## vacancy on an O site near the interface of SiO2 with polar-face 4H-SiC (structure model 3), 3.1 Å deep in a-SiO2 on C-face 4H-SiC (000-1), interface 2, 2 Si neighbours
TASK results
remark: one site in one model; shallow levels aren't counted
energetically favoured defect charge q throughout the energy gap of 4H-SiC: 0.00 e